Formula  Functional  Remark  log10 of the rate constant of the forward reaction in s⁻¹ at 200 °C  log10 of the rate constant of the forward reaction in s⁻¹ at 300 °C  log10 of the rate constant of the forward reaction in s⁻¹ at 400 °C  log10 of the reverse rate constant in s⁻¹ at 300 °C, per site at unit coverages
cyclo[CH$_{2}$CH$_{2}$CH$_{2}$CH$_{2}$CH]* → cyclo[CH$_{2}$CH$_{2}$CH$_{2}$CHCH]* + H* on the Sc/Si-terminated ScSi(010) surface (axes c < a < b)  harmonic transition-state theory on r²SCAN+rVV10//rev-vdW-DF2  the same calculation in rev-vdW-DF2 missed its lab check on barriers; the program warned about an electronic state  6.0  7.3  8.2  9.1
the reaction SiHOC(CH3)(CHC(CH3)(O))* → SiOC(CH3)(CHC(CH3)(O))* + H* on Cu(111)  harmonic transition-state theory on RPBE//rev-vdW-DF2  -  7.9  8.8  9.5  8.3